A surface N atom (bonded to 2 H and Si, and to Hf of the adsorbate; 0.1 Å above the adsorbate-free surface's top heavy atom) beside intact adsorbed HfF4 on a-Si₃N₄ with 4.3 NH₂ sites and 4.3 NH sites per nm² of surface (surface concentration Γ = 0.86 nm⁻²) was studied in r²SCAN on r²SCAN+rVV10 geometries (remark: one small patch, and a learned potential made the glass; the surface is metastable, as it has a lower form), where its Q_Bader of N (ground state) equals -1.65 e and its net Bader charge of the core-ionized nitrogen atom, core-hole charge included equals -1.44 e.